With GGA-PBE, we obtain for hexagonal-diamond germanium (-2.4% equibiaxial strain in (0001)) an E_strain of 13.56 meV/atom and a mean in-plane stress (negative in compression) of -3.929 GPa.
With GGA-PBEsol, we obtain for K4CdAs2 (R-3m) a ΔEf of -0.39 eV/atom.
Calculations on niobium titanium nitride (NbTiN2) (C2) with PET-OMat-S (machine-learned potential) (remark: without LO-TO splitting) yield a maximum zone-center phonon frequency (no LO-TO splitting) of 603 cm⁻¹.
With GFN1-xTB (tight binding), we obtain for Si2GeSn (Pmma) ([100] axis strained uniaxially by +0.8%) a volume per atom of 24.9 A^3/atom.
With MACE-MPA-0 (machine-learned potential), we obtain for AlGa6P4As3 (R3m) (remark: without LO-TO splitting) a maximum zone-center phonon frequency (no LO-TO splitting) of 420 cm⁻¹.
Calculations on a 2D form of molybdenum diselenide (ΔL/L0 = +2.4% along the in-plane direction orthogonal to a shortest lattice vector, other dimensions clamped) with rSCAN yield a calculated E_gap of 1.40 eV.
Calculations on CsCl-type cobalt monosilicide (Pm-3m) with GGA-PBEsol yield a total magnetic moment per atom of 0.27 μ_B/atom.
Calculations on a 2D form of magnesium iodide with HSE yield an ionization potential (IP) of 7.29 eV.
With GGA-PBEsol, we obtain for MnFe2 intermetallic (C2/m) (-0.8% equibiaxial strain in (010)) a total magnetic moment per atom of 0.00 μ_B/atom.
With GGA-PBEsol, we obtain for silver yttrium oxide (AgYO2) (P6_3/mmc) (-1% equibiaxial strain in (11-20)) (remark: without LO-TO splitting) a maximum zone-center phonon frequency (no LO-TO splitting) of 670 cm⁻¹.
With PET-OMat-S (machine-learned potential), we obtain for ruthenium cobalt vanadium silicide (RuCoVSi6) (P3m1) (remark: without LO-TO splitting) a maximum zone-center phonon frequency (no LO-TO splitting) of 389 cm⁻¹.
Calculations on CdZnS2 (P-4m2) with WC yield a ΔEf of -0.71 eV/atom.
Calculations on wurtzite cadmium selenide (+3% strain along [0001], no Poisson relaxation) with HSE06@PBE yield a calculated smallest direct gap of 1.308 eV. Measurements on unstrained CdSe (P63mc) find a band gap of 1.73 eV (bulk).
Calculations on barium zirconium titanium oxide (Ba3ZrTi2O9) (Pmm2) (+1.2% equibiaxial strain in (001)) with GGA-PBE yield an E_strain of 3.298 meV/atom and a mean in-plane stress (negative in compression) of 3.312 GPa.
Calculations on a 2D form of Ga2SeS with SCAN (remark: doubtful) yield an ionization potential (IP) of 6.40 eV.
With r²SCAN, we obtain for Hf2NbO6 (P-3m1) (+1.5% biaxial strain in the (0001) plane) (remark: doubtful) an E_strain of 4.401 meV/atom.